1. molybdic anhydride [P6_3/m, #176]: r²SCAN area-weighted mean surface energy from the Wulff construction 0.27 J m⁻², dominant facet family's share of the equilibrium crystal shape (ECS) area 66 %, ECS flatness 1, elongation of the equilibrium morphology 1.88, sphericity of the Wulff shape 0.89, E_f of a 5 nm nanoparticle -1.989 eV/atom
2. 2H-gold: r2SCAN+rVV10 area-weighted mean surface energy from the Wulff construction 1.29 J m⁻², dominant facet family's share of the equilibrium crystal shape (ECS) area 20 %, ECS flatness 1, elongation of the equilibrium morphology 1.01, sphericity of the Wulff shape 0.97, E_f of a 5 nm nanoparticle 0.177 eV/atom; vs lab value: Au (Fm-3m): mean surface energy = 1.4 J/m² (solid-vapor)
3. TaNb2CdP2S2 [P-6m2]: r²SCAN area-weighted mean surface energy from the Wulff construction 0.64 J m⁻², dominant facet family's share of the equilibrium crystal shape (ECS) area 71 %, ECS flatness 4.78, elongation of the equilibrium morphology 1, sphericity of the Wulff shape 0.63, E_f of a 5 nm nanoparticle -0.871 eV/atom
4. Cs2MgS3 [P-1]: r2SCAN+rVV10 area-weighted mean surface energy from the Wulff construction 0.34 J m⁻², dominant facet family's share of the equilibrium crystal shape (ECS) area 22 %, ECS flatness 1.12, elongation of the equilibrium morphology 1.22, sphericity of the Wulff shape 0.92, E_f of a 5 nm nanoparticle -1.226 eV/atom
5. BaNNdO [P4/nmm, #129], face: (0 0 1): r²SCAN area-weighted mean surface energy from the Wulff construction 0.58 J m⁻², dominant facet family's share of the equilibrium crystal shape (ECS) area 39 %, ECS flatness 1, elongation of the equilibrium morphology 1.1, sphericity of the Wulff shape 0.89, E_f of a 5 nm nanoparticle -1.950 eV/atom
6. AsBiO6Sb2 [P-1, #2]: r²SCAN area-weighted mean surface energy from the Wulff construction 0.18 J m⁻², dominant facet family's share of the equilibrium crystal shape (ECS) area 42 %, ECS flatness 2.45, elongation of the equilibrium morphology 2.23, E_f of a 5 nm nanoparticle -1.314 eV/atom
7. double perovskite Ba2CaMoO6: r²SCAN (remark: with most of the surface rearranged) area-weighted mean surface energy from the Wulff construction 0.99 J m⁻², ECS flatness 1, elongation of the equilibrium morphology 1, sphericity of the Wulff shape 0.96, E_f of a 5 nm nanoparticle -2.834 eV/atom
8. B3InNbTi [P-3m1, #164]: r²SCAN area-weighted mean surface energy from the Wulff construction 1.35 J m⁻², dominant facet family's share of the equilibrium crystal shape (ECS) area 60 %, ECS flatness 3.15, elongation of the equilibrium morphology 1, sphericity of the Wulff shape 0.74, E_f of a 5 nm nanoparticle -0.612 eV/atom